| formula | space group | theory | result | measured |
|---|---|---|---|---|
| Ti2PtAg | P4/mmm | optB86b-vdW | formation energy -0.4 eV/atom | - |
| cubic Ba3PCl3 | Pm-3m | DFT-PBEsol | mean electron effective mass 0.39 m_e | - |
| monoclinic H2Ba2SOI2 | Cm | vdW-DF2 | shear modulus (Hill average) 7.47 GPa; Young's modulus (Hill average) 20.18 GPa; Poisson's ratio (Hill average) 0.351; longitudinal speed of sound in a polycrystal 2.803 km/s; transverse speed of sound in a polycrystal 1.343 km/s | - |
| orthorhombic copper iodide (CuI) | Cmme | AFQMC | cohesive energy 2.707 eV/atom | CuI (F-43m): cohesive energy = 2.65 eV per atom |